Crystal & Symmetry & Case & Functional & Remark & Result \\
\hline
SrCa3Cu4 & P3m1 & - & HSE06 & - & electronic DOS in a window of about ±0.4 eV centered on the Fermi energy 0.504 states/eV per atom \\
CsCl-type NiMn & - & Rh_Ni defect, substituted fraction x = 1/16 & r2SCAN & - & unit-cell parameter a 2.929 Å; average distance from the dopant site to its 8 nearest neighbors 2.571 Å; change in average atomic volume 0.992 % \\
LaYRhCu & F4̄3m, No. 216 & - & r2SCAN+SOC & - & electronic DOS in a window of about ±0.2 eV centered on the Fermi energy 0.632 states/eV per atom; average vF 5.528 10⁵ m/s \\
Ge₇Si₆C₃ & R3m, No. 160 & - & PET-OMAD-S (machine-learned potential) & - & B0 97 GPa \\
(010)-oriented MoCS surface & Cmc2₁, No. 36 & film thickness 5.0 Å & PET-OMat-S (machine-learned potential) & - & surface energy -0.28 J m⁻² \\
(112̄0)-oriented SrCaAg₂As₂ surface & P3̄m1, No. 164 & film thickness 6.7 Å & r2SCAN+rVV10 & - & surface energy 1.09 J m⁻² \\
HfZrSe₂Te₂ & Pm, No. 6 & Se_Te× defect (site 1 of 4), 24 atoms per supercell & OFR2 & - & electronic DOS in a window of about ±0.4 eV centered on the Fermi energy 0.178 states/eV per atom \\
TaRu3 & P63/mmc & - & SOGGA & - & E_form -0.16 eV per atom \\
(112̄0)-oriented IrRhNi₂Al₄ surface & R3̄m, No. 166 & film thickness 6.2 Å & r2SCAN & - & surface energy 1.70 J m⁻² \\
LiReO3 & R3c & (11-20) surface, 5.1 Å film & HSE06 & - & electronic DOS in a window of about ±0.2 eV centered on the Fermi energy 0.231 states/eV per atom \\
BaPt₄Si₄ & I4/m, No. 87 & - & HSEsol & - & electronic DOS in a window of about ±0.2 eV centered on the Fermi energy 0.152 states/eV per atom \\
Sb₆SeTe₈ & C2/m, No. 12 & 2D slab, 2L & r2SCAN+D3(BJ) & - & cleaving energy 0.32 J m⁻² \\
Sr₂Rh₃AgSb₄ & P4̄m2, No. 115 & Rh_Sb× defect (site 2 of 3), vs. pure elements, 30 atoms/cell & BEEF-vdW & doubtful: it includes the strain energy of another functional's geometry & energy of formation 0.96 eV \\
Na₃Ba₃SbBi₂ & P31m, No. 157 & Biᵢ× defect, 27 atoms per supercell & r2SCAN & doubtful & net spin magnetisation per cell 0.500 μ_B; maximum local spin moment 0.079 μ_B \\
CaBiO2I & I4mm & - & HSE06 & - & E_form -1.86 eV per atom \\
BaCu2P4 & Fddd & - & N12 & doubtful: it includes the strain energy of another functional's geometry & E_form -0.47 eV per atom \\